compound, system, functional, remark, harmonic wavenumber [cm-1]
α-cristobalite SiO2(101) with 4.9 single silanols per nm², "band of the O-H stretch of weakly hydrogen-bonded OH bonded to Hf and Si (one mode per cell) at the reacting site after the step O-HfI3* + NH3 → O-HfI2(NH2)* + HI (earlier: HfI4 binds at O-H and loses I as HI), 1.6 nm² cell", rev-vdW-DF2, such values missed their lab check in r2SCAN+rVV10; the product may have lower forms, 3522